Simulation summary

With r2SCAN+rVV10, we obtain for a slab model of the orthorhombic Pca21 HfO₂ (011) surface (free-standing, 12 cation layers) (polar axis c, with 1 × (OH⁻ added on the positive face and H⁺ added on the negative face) per 37 Å² cell) (remark: not checked against measurements; sensitive to the arrangement of H) a vacuum level difference between the polar faces (positive minus negative) of 1.48 eV and an ionisation energy minus that of the adsorbate-free film (taken from the bulk valence band edge, mean of both sides) of 0.12 eV.

Calculations on a slab model of the orthorhombic Pca21 Hf₀.₅Zr₀.₅O₂ (011) surface (free-standing, 6 cation layers) (polar axis c, Hf and Zr in alternate planes, bare) with LDA on r2SCAN+rVV10 geometries (remark: not checked against measurements; it may have no barrier to the lower form; only metastable) yield a vacuum level difference between the polar faces (positive minus negative) of -0.62 eV.

With r2SCAN+rVV10, we obtain for a free-standing (101) film of 8 cation layers cut from polar orthorhombic (Pca21) ZrO2 (polar axis c, with 5 H2O taken up on each face per 37 Å² cell) (remark: not checked against measurements; it may have no barrier to the lower form; some molecules are loosely bound and turn easily; sensitive to the arrangement of H; only metastable) a vacuum level difference between the polar faces (positive minus negative) of -3.58 eV and an ionisation energy minus that of the adsorbate-free film (taken from the bulk valence band edge, mean of both sides) of -0.39 eV.

With PBEsol on r2SCAN+rVV10 geometries, we obtain for a freestanding ZnO thin film with (0001) orientation and 2 cation layers derived from the wurtzite structure (P63mc) (2×2 cell, with 2 × (OH⁻ added on the positive face and H⁺ added on the negative face) per 36 Å² cell) (remark: not checked against measurements; sensitive to the arrangement of H) a vacuum level difference between the polar faces (positive minus negative) of -0.88 eV.